DFT results

Within rev-vdW-DF2, TiCp(NH)Cl2 adsorbed on N/Ti-terminated TiN(100) (remark: some starts fell apart, so it may be short-lived) is found to have a Ti-N bond length of the adsorbed species of 1.79 Å.